1. the gas-phase reaction CuCp(CO) → CuCp + CO: a collision-limit estimate on ωB97M-V//PBE0-D3(BJ) (remark: not checked against measurements; unsure, as CCSD(T) disagrees) log10 of an upper bound on the high-pressure rate constant in s⁻¹ (200 °C) -1.1, log10 of an upper bound on the high-pressure rate constant in s⁻¹ (300 °C) 2.2, log10 of an upper bound on the high-pressure rate constant in s⁻¹ (400 °C) 4.6